## ordered Al0.5In0.5N (P4/mmm, no. 123)
PET-OMat-S (machine-learned potential) results
incompressibility: 187 GPa

## CdZn2Te3 (Cm, no. 8), Cm configuration, 50% heteroatomic pairs
GGA-PBE results
E_f: -0.4 eV per atom

## LaCeH6 (R-3m, no. 166)
MACE-MPA-0 (machine-learned potential) results
remark: without LO-TO splitting
highest optical phonon frequency at Γ: 1059 cm^-1

## PtSSe, 2D slab
GGA-PBE results
remark: doubtful
conduction band minimum below the vacuum level: 4.9 eV

## Bi2Sb2As3Br3 (Cm), -2.4% uniaxial strain along [010]
PBE+D3(BJ) results
longest Bi bond length in the first coordination shell: 2.987 Å
mean transverse strain ε_trans: 0.958 %

## Cs2PNO6 (Pm, no. 6), (100) in-plane biaxial strain of +2%
PBE0@PBE results
theoretical direct band gap: 5.828 eV

## tetragonal lead titanium oxide (P4mm, no. 99), -3% axial strain in the [100] direction
PET-OMAD-S (machine-learned potential) results
remark: without LO-TO splitting
highest optical phonon frequency at Γ: 691 cm^-1
experimental value: unstrained PbTiO3 (tetragonal, P4mm): highest zone-centre phonon = 794 cm⁻¹ (single crystal, A1(LO3) mode, Raman)

## Ag5Pd3 (I4/mmm, no. 139)
EAM (force field) results
incompressibility: 131 GPa